Calculated properties

Ni substituting for Si at the (101) twin boundary in MnP-type NiSi, one antisite atom per 1.01 nm² by RPBE (remark: not checked against measurements; the antisite atom relaxes over 1 Å off that site) → segregation energy at the most stable site, relative to a substitutional site in bulk NiSi (negative = favorable segregation) -0.26 eV